First-principles data

Calculations on TlYZnS3 (space group Cmcm) with r²SCAN shifted to the HSE06 gap yield a refractive index n_a at 589 nm of 2.60, a real part of the refractive index for E ∥ b at 589 nm of 2.55 and a real part of the refractive index for E ∥ c at 589 nm of 2.56.
Calculations on PaF4 (space group P-42_1c) with r²SCAN shifted to the HSE06 gap yield a RI at 589 nm (polarization ⊥ c) of 1.66 and a real part of the refractive index for E ∥ c at 589 nm of 1.69.
With r²SCAN+U shifted to the HSE06 gap, we obtain for TiVO4 (space group Pmn21) a refractive index n_a at 589 nm of 2.42, a real part of the refractive index for E ∥ b at 589 nm of 2.52 and a real part of the refractive index for E ∥ c at 589 nm of 2.33.
With r²SCAN+rVV10 shifted to the HSE06 gap, we obtain for YSe2Cl2 (space group C2/m) a real part of the refractive index for E ∥ b at 589 nm of 2.03, a RI at 589 nm (33° from the c axis) of 2.47 and a principal refractive index at 589 nm (13° from a) of 2.55.
Calculations on SrTb2O4 (space group Pnma) with r²SCAN shifted to the HSE06 gap yield a refractive index n_a at 589 nm of 1.94, a real part of the refractive index for E ∥ b at 589 nm of 1.98 and a real part of the refractive index for E ∥ c at 589 nm of 1.96.
Calculations on HfO2 (space group C2/m) with r²SCAN shifted to the HSE06 gap yield a real part of the refractive index for E ∥ b at 589 nm of 1.90, a principal refractive index at 589 nm (4° from a) of 1.91 and a n (λ = 589 nm, E nearly ⊥ ab) of 1.96. Experimentally, HfO2 (phase not stated) has a refractive index of 1.95 (infrared).
Calculations on Sr2PO3N (space group Pnma) with r²SCAN shifted to the HSE06 gap yield a refractive index n_a at 589 nm of 1.85, a real part of the refractive index for E ∥ b at 589 nm of 1.82 and a real part of the refractive index for E ∥ c at 589 nm of 1.84.
With r²SCAN shifted to the HSE06 gap, we obtain for BaNb(PO4)2 (space group C2/m) a RI at 589 nm (28° from the c axis) of 1.73, a n(589 nm, E nearly ⊥ ac) of 1.77 and a principal refractive index at 589 nm (33° from a) of 1.80.
With r²SCAN+U shifted to the HSE06 gap, we obtain for pyrophanite (MnTiO3) a RI at 589 nm (polarization ⊥ c) of 2.39 and a real part of the refractive index for E ∥ c at 589 nm of 2.27. Experiment gives it a refractive index of 2.481 (pyrophanite, single crystal, at 589 nm, in the basal plane, relative to air) and a refractive index of 2.21 (pyrophanite, single crystal, at 589 nm, along c, natural mineral).
With r²SCAN+rVV10 shifted to the HSE06 gap, we obtain for FrPb2F5 (space group I4/mmm) a RI at 589 nm (polarization ⊥ c) of 1.88 and a real part of the refractive index for E ∥ c at 589 nm of 1.82.
Calculations on CsCoPdF6 (space group Imma) with r²SCAN+U shifted to the HSE06 gap yield a refractive index n_a at 589 nm of 2.05, a real part of the refractive index for E ∥ b at 589 nm of 2.72 and a real part of the refractive index for E ∥ c at 589 nm of 2.31.
Calculations on P-phase NaNbO3 (space group Pbcm) with r²SCAN shifted to the HSE06 gap yield a refractive index n_a at 589 nm of 2.24, a real part of the refractive index for E ∥ b at 589 nm of 2.18 and a real part of the refractive index for E ∥ c at 589 nm of 2.25.
Calculations on Ba2HfSe2S2 (space group I4/mmm) with r²SCAN+rVV10 shifted to the HSE06 gap yield a RI at 589 nm (polarization ⊥ c) of 2.87 and a real part of the refractive index for E ∥ c at 589 nm of 2.89.
Calculations on Ba3Ti2VO9 (space group C2/m) with r²SCAN+U shifted to the HSE06 gap yield a RI at 589 nm (43° from the c axis) of 2.36, a n (λ = 589 nm, E at 10° to b) of 2.36 and a principal refractive index at 589 nm (43° from a) of 2.41.
Calculations on C5H6N6S4 (space group P-1) with r²SCAN+rVV10 shifted to the HSE06 gap yield a n (λ = 589 nm, E at 19° to b) of 1.75, a principal refractive index at 589 nm (36° from a) of 2.05 and a RI at 589 nm (24° from the c axis) of 2.28.
Calculations on BaGaAlSe4 (space group P4/nbm) with r²SCAN+rVV10 shifted to the HSE06 gap yield a RI at 589 nm (polarization ⊥ c) of 2.37 and a real part of the refractive index for E ∥ c at 589 nm of 2.51.
Calculations on Cs2NbOF5 (space group I4mm) with r²SCAN shifted to the HSE06 gap yield a RI at 589 nm (polarization ⊥ c) of 1.52 and a real part of the refractive index for E ∥ c at 589 nm of 1.61.
With r²SCAN+U+rVV10 shifted to the HSE06 gap, we obtain for ordered VI1.5Br0.5 (space group C2/m) a refractive index at 589 nm normal to the bc plane of 2.11, a real part of the refractive index for E ∥ c at 589 nm of 2.19 and a real part of the refractive index for E ∥ b at 589 nm of 2.19.
With r²SCAN shifted to the HSE06 gap, we obtain for LaY7O12 (space group I2_12_12_1) a refractive index n_a at 589 nm of 1.93, a real part of the refractive index for E ∥ b at 589 nm of 1.92 and a real part of the refractive index for E ∥ c at 589 nm of 1.93.
Calculations on Ru2Si3 (space group Pbcn) with r²SCAN shifted to the HSE06 gap yield a refractive index n_a at 589 nm of 5.50, a real part of the refractive index for E ∥ b at 589 nm of 5.57 and a real part of the refractive index for E ∥ c at 589 nm of 5.32.
With r²SCAN+U shifted to the HSE06 gap, we obtain for LiFeSe4O10 (space group Pnc2) a refractive index n_a at 589 nm of 2.06, a real part of the refractive index for E ∥ b at 589 nm of 2.11 and a real part of the refractive index for E ∥ c at 589 nm of 2.16.
Calculations on Ra2Sc2O5 (space group Pbam) with r²SCAN shifted to the HSE06 gap yield a refractive index n_a at 589 nm of 2.01, a real part of the refractive index for E ∥ b at 589 nm of 2.03 and a real part of the refractive index for E ∥ c at 589 nm of 2.03.
Calculations on CsCuThSe3 (space group Cmcm) with r²SCAN+rVV10 shifted to the HSE06 gap yield a refractive index n_a at 589 nm of 2.63, a real part of the refractive index for E ∥ b at 589 nm of 2.38 and a real part of the refractive index for E ∥ c at 589 nm of 2.66.
With r²SCAN+U shifted to the HSE06 gap, we obtain for CsTl2V3F12 (space group R-3m) a RI at 589 nm (polarization ⊥ c) of 1.60 and a real part of the refractive index for E ∥ c at 589 nm of 1.65.
Calculations on K3NbBr2Cl6 (space group C2/m) with r²SCAN+rVV10 shifted to the HSE06 gap yield a real part of the refractive index for E ∥ b at 589 nm of 2.11, a RI at 589 nm (5° from the c axis) of 2.13 and a n (λ = 589 nm, E nearly ⊥ bc) of 2.28.
Calculations on VSe4Br (space group C2/c) with r²SCAN+rVV10 shifted to the HSE06 gap yield a RI at 589 nm (3° from the c axis) of 2.52, a real part of the refractive index for E ∥ b at 589 nm of 3.37 and a n (λ = 589 nm, E nearly ⊥ bc) of 4.38.
Calculations on Ba2Si3O8 (space group P2_1) with r²SCAN shifted to the HSE06 gap yield a real part of the refractive index for E ∥ b at 589 nm of 1.63, a n (λ = 589 nm, E nearly ⊥ bc) of 1.63 and a RI at 589 nm (4° from the c axis) of 1.65. When Ba2Si3O8 (P21/c) is measured, the refractive index is 1.62 (at 589 nm, least principal value).
Calculations on RbCrP2Se4S3 (space group C2) with r²SCAN+rVV10 shifted to the HSE06 gap yield a n (λ = 589 nm, E nearly ⊥ ab) of 2.46, a real part of the refractive index for E ∥ b at 589 nm of 2.69 and a principal refractive index at 589 nm (3° from a) of 2.70.
Calculations on ordered Sr0.5Ca0.5Ga2O4 (space group Imm2) with r²SCAN shifted to the HSE06 gap yield a refractive index n_a at 589 nm of 1.76, a real part of the refractive index for E ∥ b at 589 nm of 1.80 and a real part of the refractive index for E ∥ c at 589 nm of 1.80.
Calculations on ordered Mg0.5Zn0.5V2O5 (space group Amm2) with r²SCAN+U shifted to the HSE06 gap yield a refractive index n_a at 589 nm of 1.95, a real part of the refractive index for E ∥ b at 589 nm of 1.90 and a real part of the refractive index for E ∥ c at 589 nm of 2.12.
Calculations on Rb2LiCrO4 (space group Fddd) with r²SCAN+U shifted to the HSE06 gap yield a refractive index n_a at 589 nm of 1.76, a real part of the refractive index for E ∥ b at 589 nm of 1.75 and a real part of the refractive index for E ∥ c at 589 nm of 1.74.
With r²SCAN+U shifted to the HSE06 gap, we obtain for CuMg30MnO32 (space group P4/mmm) a RI at 589 nm (polarization ⊥ c) of 2.08 and a real part of the refractive index for E ∥ c at 589 nm of 1.70.